First-principles data

We ran DFT-LDA on CoRhBi3 [Cmmm] and found that its density ρ is 11.94 g/cm³ and its DOS at EF is 0.94 per eV per atom. We ran r²SCAN on tetragonal SrTeF₆ [I4̄] and found that its density ρ is 3.32 g/cm³, its energy above the convex hull of competing phases is 52 meV per atom and its cohesive energy per atom is 4.12 eV atom⁻¹.